DFT results

* cubic Ru (space group Fm-3m, #225), strained along the (110) plane normal, no lateral cell relaxation: DFT-r2SCAN (remark: run without spin, though a magnetic state lies lower at the highest stress; past the first instability in r2SCAN) stiffness of the softest long-wavelength acoustic mode at a tensile strain of 6% 96.3 GPa, stiffness of the softest long-wavelength acoustic mode at a tensile strain of 12% 73.9 GPa, stiffness of the softest long-wavelength acoustic mode at a tensile strain of 18% 23.0 GPa
* rhombohedral GeTe (space group R3m, #160), polar rhombohedral structure, shear along [10-11] on (01-1-1), other stresses fully relaxed: DFT-r2SCAN effective elastic constant of the slowest sound wave at shear strain γ = 3.9% 3.6 GPa